| compound | symmetry | case | functional | strain normal to the (001) plane [%] |
|---|---|---|---|---|
| ordered In0.125Al0.875N | P4/mmm | biaxial ε∥ = +3%, (001) plane | GGA-PBEsol | -2.177 |